DFT results

Q: What does PBEsol give for VCrFe10Pd4 (Cmmm, #65) (remark: doubtful)?
A: The E_f is 0.0 eV per atom.

Q: What does r²SCAN give for the neutral V_{Te} defect in Hg4ZnSeTe4 (I-4, #82) (vs. pure elements, 30 atoms/cell)?
A: The formation energy is 1.5 eV.

Q: What does LDA give for a (001)-oriented SrY2Ni4Ga2 surface (C2/m, #12) (7.8 Å thick layer) (remark: doubtful)?
A: The mean density of states in a window of roughly ±0.2 eV centred on E_F is 0.657 states/eV per atom.

Q: What does PET-MAD-S 1.6 (machine-learned potential) give for Sc6Sn2N (Fm-3m, #225)?
A: The bulk modulus B is 74 GPa.

Q: What does PBEsol give for HfZr4CN4 (Imm2, #44)?
A: The bulk modulus B is 265 GPa.

Task: estimate the SevenNet-l3i5 (machine-learned potential) result for the I_{Te} defect in Zr6RuTe2 (P31m, #157) (on 1 of 6 sublattice sites).
Answer: substitution energy E_sub 1.3 eV

Task: estimate the PBEsol result for a (0001) slab of Ti3Mo2 (approximately 9 Å thick, {111} in cubic notation, with vanadium replacing the outermost titanium).
Answer: mean density of states in a window of roughly ±0.2 eV centred on E_F 1.171 states/eV per atom, spin polarization near E_F -1.42 % and maximum atom-resolved spin moment 0.915 Bohr magnetons

Q: What does r2SCAN+rVV10 give for RuRhCo (I4mm)?
A: The mean density of states in a window of roughly ±0.4 eV centred on E_F is 1.144 states/eV per atom, the spin polarization near E_F is -8.51 % and the maximum atom-resolved spin moment is 1.948 Bohr magnetons.

Task: estimate the PET-OMat-S (machine-learned potential) result for the neutral V_{Cs} defect in Cs2PtCl4 (P4/mmm, #123) (vs. pure elements, 28 atoms/cell).
Answer: formation energy 3.7 eV

Task: estimate the optPBE-vdW result for SrAu11Cu (P-1, #2) (remark: doubtful).
Answer: mean density of states in a window of roughly ±0.4 eV centred on E_F 0.257 states/eV per atom

Task: estimate the r²SCAN result for the Re_{Cu} defect in TiCu2Al (Fm-3m, #225) (on 1 of 16 sublattice sites).
Answer: mean density of states in a window of roughly ±0.4 eV centred on E_F 0.398 states/eV per atom

Q: What does HSE06 give for a (100)-oriented MgS surface (P4_2/mnm, #136) (10.2 Å thick layer)?
A: The computed band gap E_g is 4.6 eV.

Task: estimate the r2SCAN+SOC result for P substituting for C (next to 3 Hf and 3 Ti) in TiHf2C2N (P3m1) (1 in 8).
Answer: mean density of states in a window of roughly ±0.4 eV centred on E_F 0.271 states/eV per atom

Q: What does PBEsol give for SrO3 (Aea2)?
A: The average volume per atom is 14 Å³ per atom.

Q: What does LDA give for SnPtS3Se (Cm)?
A: The conduction-band effective mass is 0.40 m_e.

Q: What does r²SCAN give for P substituting for Te in ZrInTe (P4/nmm) (1 in 8)?
A: The substitution energy E_sub is 0.3 eV.

Task: estimate the HSE12 result for a (11-20)-oriented MgPbF6 surface (R-3, #148) (5.3 Å thick layer).
Answer: E_vac − E_VBM 11.5 eV

Q: What does PET-OMat-S (machine-learned potential) give for TiNi2 (P6_3/mmc, #194) (remark: without LO-TO splitting)?
A: The highest Γ-point phonon frequency is 397 cm^-1.

Task: estimate the vdW-DF2 result for Ge2BiSbS2Te3 (Cm, #8) (remark: doubtful: it includes the strain energy of another functional's geometry).
Answer: ΔE_mix vs. R3m Ge2Bi2S2Te3 and R3m Ge2Sb2S2Te3 -0.484 meV/atom

Task: estimate the PET-OMAD-S (machine-learned potential) result for MgAl2Nb6C3 (Cm).
Answer: bulk modulus B 147 GPa

Task: estimate the r2SCAN+SOC result for a (001)-oriented Ti4Pd4Au3 surface (I4/mmm, #139) (15.7 Å thick layer).
Answer: mean density of states in a window of roughly ±0.2 eV centred on E_F 0.909 states/eV per atom

Task: estimate the r²SCAN result for the neutral V_{Au} defect in CsAgAu2Se2 (C2/m, #12) (vs. pure elements, 36 atoms/cell).
Answer: formation energy 1.2 eV

Task: estimate the GAM result for Ga substituting for Ti in ilmenite NiTiO3 (R-3) (1 in 8) (remark: not the ground state; doubtful: it includes the strain energy of another functional's geometry).
Answer: substitution energy E_sub 4.2 eV

Task: estimate the PBEsol result for the (101) surface of MgIn2Se4 (I-42m) (20.7 Å film).
Answer: surface energy σ 0.5 J m⁻²

Q: What does LDA give for Co2AlSi (P2_1, #4)?
A: The magnetic moment is 0.1 Bohr magnetons per atom.

Task: estimate the PBEsol result for FeCo2Pt5Ni2 (P2/m, #10).
Answer: average volume per atom 13 Å³ per atom

Q: What does r2SCAN+D4 give for the (100) surface of CaMg2Zn9 (C2/m) (4.2 Å film)?
A: The surface energy σ is 1.1 J m⁻².

Q: What does rVV10 give for NpOI (P4/nmm, #129)?
A: The E_f is -2.5 eV per atom.

Q: What does PET-OMat-S (machine-learned potential) give for the Ta_{Sc} defect in ScCu5 (F-43m, #216) (on 1 of 4 sublattice sites)?
A: The substitution energy E_sub is 1.4 eV.

Q: What does PBEsol give for the (100) surface of In2Se (C2/m) (9.1 Å film)?
A: The mean density of states in a window of roughly ±0.2 eV centred on E_F is 0.082 states/eV per atom.

Q: What does r²SCAN give for a (11-20)-oriented MgLaSc2Pd4 surface (R-3m, #166) (6.8 Å thick layer)?
A: The surface energy σ is 1.2 J m⁻².

Q: What does PET-OMat-S (machine-learned potential) give for TiRhCoZn (F-43m, #216)?
A: The average volume per atom is 13 Å³ per atom.